Computed values

Si: silicon with 3 O added, structure beed22
functional: PBEsol
energy difference ΔE with respect to the starting configuration: -0.58 eV